formula; space group; functional; crystal density [g/cc]; energy above the convex hull of competing phases [meV/atom]; cohesive energy [eV/atom]; D(EF) [per eV per atom]
Cr₃In₂Mn₃; P4mm; DFT-r2SCAN; 6.89; 67; 3.08; 0.49